Computed values

NiPd<sub>2</sub> (C2/m) was studied in DFT (r2SCAN), where its saturation magnetization equals 0.45 T and its Fermi-level spin polarization equals -61 %.